| Crystal | Space group | Theory | Remark | Surface energy [J/m2] |
|---|---|---|---|---|
| HgZn2PdO4(001) surface | P2/m, no. 10 | r2SCAN meta-GGA | may be polar | 1.2 |